| Crystal | Symmetry | Theory | Remark | Bulk elastic modulus [GPa] |
|---|---|---|---|---|
| monoclinic Co$_{2}$AgCu | Cm, monoclinic | SevenNet-0 (machine-learned potential) | doubtful: it relaxed to a cell whose proportions differ from the given one's by over 8% | 132 |
| trigonal ordered Sn$_{0.25}$Ge$_{0.5625}$Si$_{0.1875}$ | P3m1, trigonal | GFN1-xTB (tight binding) | - | 63 |
| orthorhombic Ir$_{2}$Se$_{3}$ | Pbcn, orthorhombic | PET-MAD-S 1.6 (machine-learned potential) | - | 158 |
| HfTi2N3 | P-3m1 | MACE-MPA-0 (machine-learned potential) | - | 255 |
| monoclinic YTaO$_{4}$ | P2$_{1}$, monoclinic | SevenNet-0 (machine-learned potential) | - | 158 |
| TiHfCN | P4mm | DFT-PBEsol | - | 269 |
| triclinic V$_{2}$MoWO$_{8}$ | P1, triclinic | MACE-MPA-0 (machine-learned potential) | - | 185 |
| normal spinel MgIn$_{2}$O$_{4}$ | - | AM05 | - | 130 |